Computed values

r²SCAN-D4/SMD//B3LYP-D4 with no outer waters gives the aqueous conversion of [Co(C4H4O5)(H2O)3] (octahedral, quartet, ligand bound by 1 alcohol OH and 2 carboxyl O, protonated at coordinated alcohol O) to [Co(C4H4O5)(H2O)4] (octahedral, quartet, ligand bound by 2 carboxyl O, protonated at alcohol O) (balanced by liquid water; ligand, in any protonation state: L-malate) (remark: not checked against measurements) a standard ΔG at 25 °C of 16.1 kJ/mol.
ωB97M-V/SMD//B3LYP-D4 with 12 explicit outer waters and a learned potential's vibrations predicts that the aqueous conversion of [Hf(C6H6O7)(H2O)5]²⁺ (square antiprismatic, singlet, ligand bound by 1 alcohol OH and 2 carboxyl O, protonated at carboxyl O and coordinated alcohol O) to [Hf(C6H6O7)(H2O)5]²⁺ (square antiprismatic, singlet, ligand bound by 1 alcohol O and 2 carboxyl O, protonated at carboxyl O ×2) (ligand, in any protonation state: citrate) (remark: not checked against measurements; unsure by about 10 kJ/mol) has a standard ΔG at 25 °C of 13.0 kJ/mol.
PBE0-D3(BJ)/SMD//B3LYP-D4 with no outer waters gives the aqueous conversion of [Co(C2O4)(OH)(H2O)3]⁻ (octahedral, quartet, ligand bound by 2 carboxyl O) to [Co(C2O4)(OH)(H2O)2]⁻ (trigonal bipyramidal, quartet, ligand bound by 2 carboxyl O) (balanced by liquid water; ligand, in any protonation state: oxalate) (remark: not checked against measurements) a standard ΔG at 25 °C of 0.9 kJ/mol.
LC-ωPBE-D3(BJ)/SMD//B3LYP-D4 with no outer waters gives the aqueous conversion of [NbO(C3H2O4)(OH)2(H2O)]⁻ (distorted octahedral, singlet, ligand bound by 2 carboxyl O) to [NbO(C3H2O4)(OH)2]⁻ (square pyramidal, singlet, ligand bound by 2 carboxyl O) (balanced by liquid water; ligand, in any protonation state: malonate) (remark: not checked against measurements) a standard ΔG at 25 °C of 2.8 kJ/mol.
ωB97M-V/SMD//B3LYP-D4 with 12 explicit outer waters and a learned potential's vibrations predicts that the aqueous conversion of C4H3O4⁻ (singlet, protonated at carboxyl O) to C4H3O4⁻ (singlet, closed by a hydrogen bond from an acidic OH to another of its oxygens, protonated at carboxyl O) (ligand, in any protonation state: maleate) (remark: not checked against measurements; unsure by about 10 kJ/mol) has a standard ΔG at 25 °C of 0.0 kJ/mol.
LC-ωPBE-D3(BJ)/SMD//B3LYP-D4 with no outer waters gives the aqueous conversion of [MoF(OH)3(H2O)2] (distorted octahedral, triplet) to [MoF(OH)3(H2O)] (trigonal bipyramidal, triplet) (balanced by liquid water) (remark: not checked against measurements) a standard ΔG at 25 °C of -8.7 kJ/mol.
r²SCAN-D4/SMD//B3LYP-D4 with no outer waters predicts that the aqueous conversion of [Pb(C2H2N3)(H2O)3]⁺ (distorted seesaw, singlet, ligand bound by 1 ring N) to [Pb(C2H2N3)(H2O)4]⁺ (square pyramidal, singlet, ligand bound by 1 ring N) (balanced by liquid water; ligand, in any protonation state: 1,2,4-triazole) (remark: not checked against measurements) has a standard ΔG at 25 °C of 2.5 kJ/mol.
PBE0-D3(BJ)/SMD//B3LYP-D4 with no outer waters predicts that the aqueous conversion of [Cu(C2H2N3)(H2O)] (linear, singlet, ligand bound by 1 ring N) to [Cu(C2H3N3)(OH)] (linear, singlet, ligand bound by 1 ring N, protonated at ring N) (balanced by liquid water; ligand, in any protonation state: 1,2,3-triazole) (remark: not checked against measurements) has a standard ΔG at 25 °C of 4.6 kJ/mol.